r²SCAN predicts that ScMgSb in P4/nmm has a Sc atomic magnetic moment μ(Sc) of 0.39 μB. r²SCAN predicts that V13Fe2 in P-1 has a minimum vanadium–iron bond distance d_min of 2.50 Å and a shortest V–V distance of 2.52 Å. r2SCAN+rVV10 gives NiGeS3 in C2/m a nickel electric field gradient (V_zz) of -12.8 ×10²¹ V/m², a η of the EFG at Ni of 0.05, an abs(C_Q) for Ni of 50.3 MHz, a position of the highest-frequency peak in the nickel NQR spectrum of 25.1 MHz, a germanium electric field gradient (V_zz) of -0.45 ×10²¹ V/m² and a η of the EFG at Ge of 0.20. r²SCAN predicts that LaY2PdPt2Sn3 in Amm2 has a ρλ product along the least favorable axis of 45.0 ×10⁻¹⁶ Ω m².